formula & space group & functional & energy of mixing from GaN and InN in the F-43m structure [meV/atom] \\
\hline
In3GaN4 & P-43m & GFN1-xTB (tight binding) & -39.70 \\